At the HSE06-D3(BJ)//r2SCAN+rVV10 level, the reaction O-AlMe(OiPr)* + OH → O-Al(OiPr)(CH2)* + H2O (hydrogen abstraction by a radical; following O-H* + AlMe2(OiPr) → O-AlMe(OiPr)* + CH4; the grafted Al is bonded to one O and one OH of the surface) on SiO<sub>2</sub>(101) (α-cristobalite, 4.9 single silanols/nm²) (periodic cell with a 1.63 nm² cross section) shows a theoretical gap of the thin slab with its surface states (before the step) of 6.21 eV, a highest occupied level of the slab (before the step, relative to vacuum) of -7.51 eV, a lowest unoccupied level of the slab (before the step, relative to vacuum) of -1.30 eV, a theoretical gap of the thin slab with its surface states (after the step, with any gaseous product gone) of 3.83 eV, a highest occupied level of the slab (after the step, with any gaseous product gone, relative to vacuum) of -6.50 eV and a lowest unoccupied level of the slab (after the step, with any gaseous product gone, relative to vacuum) of -2.67 eV. At the LAK on r2SCAN geometries level, an In atom (bonded to 5 O; 3.57 Å from the defect) at an O vacancy holding two H (charge 0; as two H on metals; the missing O was bonded to 1 In and 2 Ga; nearest metals Ga at 2.0 Å, Ga at 2.2 Å, In at 2.7 Å, In at 3.4 Å and In at 3.6 Å) in amorphous multicomponent oxide with In, Ga and Zn cations in a mole ratio of 3:1:1 (remark: such values missed their lab check, which had only other elements; a learned potential made the glass) shows a quadrupole coupling C_Q of ¹¹⁵In of 85 MHz.